{"formula": "Ti2V2CN3", "sg": "Cmmm", "xc": "MACE-MPA-0 (machine-learned potential)", "E_f [eV atom⁻¹]": -1.3}
{"formula": "orthorhombic CuAgWNb", "sg": "#25", "xc": "hybrid DFT (HSE06)", "DOS within ~0.2 eV of E_F [states/eV per atom]": 0.502, "average Fermi velocity [10⁵ m/s]": 5.327}
{"formula": "orthorhombic Zn2SnCuO4", "sg": "#25", "xc": "DFT (r2SCAN)", "density [g/cm^3]": 5.619, "average nearest-neighbor distance ⟨d_NN⟩ [angstrom]": 1.968, "lattice constant a [angstrom]": 3.379, "unit-cell edge length b [angstrom]": 6.894, "lattice parameter c [angstrom]": 4.783, "mean distance between the copper site and the 4 closest atoms [angstrom]": 1.982}
{"formula": "tetragonal MgNi8", "sg": "#139", "xc": "hybrid DFT (HSE06)", "DOS within ~0.2 eV of E_F [states/eV per atom]": 0.217, "spin polarisation in the vicinity of the Fermi level [%]": -0.92, "largest local spin magnetic moment μ_spin [μB]": 0.799}
{"formula": "trigonal ZnHg3Mg2S6", "sg": "#156", "xc": "mBJ", "m_e* [mₑ]": 0.24}
{"formula": "monoclinic WSeS", "sg": "#12", "xc": "rev-vdW-DF2", "relative energy vs. the C2/m ordering with 65% heteroatomic pairs [meV per atom]": 9.987}
{"formula": "orthorhombic CuMo6Ti5", "sg": "#71", "xc": "DFT (PBEsol)", "V/N [A^3/atom]": 15}
{"formula": "hexagonal AuMgSb", "sg": "#194", "xc": "optB88-vdW", "DOS within ~0.2 eV of E_F [states/eV per atom]": 0.253}